First-principles data

intermetallic Ta₂Nb₂Ru (110) (I4/mmm) (6.8 Å slab) was studied in DFT (r2SCAN), where its ⟨dNN⟩ equals 2.687 Å, its film thickness measured between the outermost atomic centers equals 4.682 Å and its minimum interatomic distance equals 2.596 Å. Within DFT-PBEsol, intermetallic Fe₂Pt₂Ni₃ (100) (C2/m) (12.2 Å slab) is found to have a ⟨dNN⟩ of 2.499 Å, a film thickness measured between the outermost atomic centers of 11.22 Å and a minimum interatomic distance of 2.472 Å. Within DFT (r2SCAN), intermetallic Ir₃Rh₂ (110) (I4/mmm) (5.7 Å slab) is found to have a ⟨dNN⟩ of 2.635 Å, a film thickness measured between the outermost atomic centers of 3.700 Å and a minimum interatomic distance of 2.623 Å. Within hybrid DFT (HSE06), CuScOS (100) (P4/nmm) (10.8 Å slab) is found to have a ⟨dNN⟩ of 2.125 Å, a film thickness measured between the outermost atomic centers of 9.450 Å and a minimum interatomic distance of 1.962 Å. intermetallic LaNiGa (112̄0) (P6₃/mmc) (8.5 Å slab) was studied in DFT (r2SCAN), where its ⟨dNN⟩ equals 2.582 Å, its film thickness measured between the outermost atomic centers equals 6.681 Å and its minimum interatomic distance equals 2.357 Å. Within hybrid DFT (HSE06), CsO₄Br (001) (I4₁/amd) (11.1 Å slab) is found to have a ⟨dNN⟩ of 1.879 Å, a film thickness measured between the outermost atomic centers of 9.263 Å and a minimum interatomic distance of 1.608 Å. A (101̄0)-oriented surface of titanium manganese phosphide Ti₆MnP₂ (P6̄2m) (11.7 Å slab) was studied in DFT (r2SCAN) (remark: doubtful), where its ⟨dNN⟩ equals 2.469 Å, its film thickness measured between the outermost atomic centers equals 10.31 Å and its minimum interatomic distance equals 2.340 Å. Within DFT (r2SCAN), the (110) surface of Sc3Ru2Cu (P4/mmm) (6.8 Å film) is found to have a ⟨dNN⟩ of 2.686 Å, a film thickness measured between the outermost atomic centers of 4.572 Å and a minimum interatomic distance of 2.611 Å. A (100)-oriented surface of niobium chromium nitride Nb₄CrN₅ (I4/m) (13.7 Å slab) was studied in DFT-PBEsol, where its ⟨dNN⟩ equals 2.059 Å, its film thickness measured between the outermost atomic centers equals 13.03 Å and its minimum interatomic distance equals 1.930 Å. The (10-10) surface of Nb2ZnAl3 (P63/mmc) (4.4 Å film) was studied in DFT (r2SCAN), where its ⟨dNN⟩ equals 2.584 Å, its film thickness measured between the outermost atomic centers equals 3.305 Å and its minimum interatomic distance equals 2.489 Å. Within DFT (r2SCAN), intermetallic MnAuAg (110) (I4mm) (4.7 Å slab) is found to have a ⟨dNN⟩ of 2.756 Å, a film thickness measured between the outermost atomic centers of 2.596 Å and a minimum interatomic distance of 2.730 Å. A (010)-oriented surface of yttrium niobium oxide YNbO₄ (P2/c) (5.4 Å slab) was studied in DFT-PBEsol, where its ⟨dNN⟩ equals 1.901 Å, its film thickness measured between the outermost atomic centers equals 4.622 Å and its minimum interatomic distance equals 1.838 Å.